RbHfReN4 (#166) by r²SCAN+rVV10 => ΔEf -0.78 eV/atom
ZrN (P63/mmc) by PBEsol => ΔEf -1.94 eV/atom; vs expt.: ZrN (cubic, Fm-3m): formation enthalpy = -366 kJ/mol
LiCaMnV2(PO4)3 (#9) by r²SCAN+U => ΔEf -2.62 eV/atom
Co21Cu6Al25Ge2 (#47) by r2SCAN => ΔEf -0.43 eV/atom